First-principles data

r2SCAN+rVV10 run on potassium promethium actinium sulfide K₃PmAc₂S₆ (C2/m) finished: electron effective mass along the b axis = 0.51 m0, m_e* at 5° from the ab-plane normal = 0.61 m0, electron effective mass in a direction tilted 5 degrees from the a axis = 0.76 m0
r2SCAN+rVV10 run on cesium potassium platinum phosphide CsKPtP₂ (Cmcm) finished: m_e*[100] = 0.51 m0, electron effective mass along the b axis = 1.5 m0, c-axis electron effective mass = 2.2 m0
r2SCAN+U+rVV10 run on cesium nickel chloride CsNiCl₃ (P6₃/mmc) finished: in-plane electron effective mass m*_ab = 11 m0, c-axis electron effective mass = 24 m0
r2SCAN+rVV10 run on Tl₃TaSeS₃ (R3m) finished: in-plane electron effective mass m*_ab = 1.7 m0, c-axis electron effective mass = 0.55 m0
r2SCAN+U run on sodium iron chloride Na₂FeCl₄ (Pbam) finished: c-axis electron effective mass = 26 m0
r2SCAN run on HgGeWO₆ (P312) finished: in-plane electron effective mass m*_ab = 0.53 m0, c-axis electron effective mass = 1.0 m0
r2SCAN+rVV10 run on cesium holmium silver telluride CsHo₂Ag₃Te₅ (Cmcm) finished: m_e*[100] = 0.23 m0, c-axis electron effective mass = 1.6 m0, electron effective mass along the b axis = 2.3 m0
r2SCAN+rVV10 run on potassium barium cadmium arsenide K₂BaCdAs₂ (Pmc2₁) finished: m_e*[100] = 0.11 m0, c-axis electron effective mass = 0.16 m0, electron effective mass along the b axis = 0.19 m0
r2SCAN+rVV10 run on TlUTe₂Br (P2₁/m) finished: electron effective mass along a direction 15° from [101] = 6.3 m0, electron effective mass along the b axis = 7.2 m0, electron effective mass along a direction 15° from [10−1] = 24 m0
r2SCAN+U run on AcCrTeO₆ (P312) finished: in-plane electron effective mass m*_ab = 0.66 m0, c-axis electron effective mass = 0.65 m0
r2SCAN run on K₂Se₂O₇ (C2/c) finished: electron effective mass along a direction 5° from [101] = 0.64 m0, electron effective mass m_e* at 23° from c = 0.87 m0, electron effective mass along the b axis = 0.88 m0
r2SCAN run on barium yttrium molybdenum oxide Ba₃Y₂MoO₉ (Immm) finished: m_e*[100] = 0.73 m0, c-axis electron effective mass = 4.0 m0, electron effective mass along the b axis = 18 m0